First-principles data

## 4H-SiC, Ti_i, 4H polytype, charge +1, spin 3/2, about C3v symmetry, nucleus: C with 4 Si at 1.84 to 1.98 Å and 1 Ti at 2.12 Å, 2.12 Å from the atom with the most spin, mean of 3 alike
r²SCAN on HSE06 geometries results
remark: in a test radical the isotropic part was over 25% off the all-electron value
carbon-13 contact hyperfine coupling: 0.48 MHz
b(¹³C) (where A∥ = a + 2b): -1.35 MHz

## diamond cubic Si [Fd-3m], As on Si's site next to interstitial C, charge 0, spin 1/2, about Cs symmetry, nucleus: C with 2 Si at 1.85 to 1.86 Å and 1 As at 1.90 Å, part of the defect and with the most spin
PBEsol on HSE06 geometries results
remark: sensitive to the k-mesh
carbon-13 contact hyperfine coupling: 34.8 MHz
b(¹³C) (where A∥ = a + 2b): 31.9 MHz
net unpaired spin inside the atomic Voronoi polyhedron: 0.367 electrons

## C [Fd-3m, No. 227], Al_C, charge +1, spin 1, about C3v symmetry, nucleus: C with 4 C at 1.54 to 1.56 Å, 2.53 Å from the atom with the most spin, mean of 3 alike
r²SCAN on HSE06 geometries results
remark: probably depends on the cell's size; in a test radical the isotropic part was over 25% off the all-electron value
carbon-13 contact hyperfine coupling: 1.07 MHz
b(¹³C) (where A∥ = a + 2b): 0.67 MHz

## 2H-AlN, C_N-H_i, charge +1, spin 1/2, about Cs symmetry, nucleus: C with 1 H at 1.10 Å and 4 Al at 2.00 to 2.22 Å, part of the defect and with the most spin
hybrid DFT (HSE06) results
carbon-13 contact hyperfine coupling: 39.6 MHz
b(¹³C) (where A∥ = a + 2b): 55.3 MHz
net unpaired spin inside the atomic Voronoi polyhedron: 0.558 electrons
N_s↑ − N_s↓ in the atom's PAW sphere: 0.016 electrons
p contribution to the site's PAW-sphere spin magnetisation: 0.308 electrons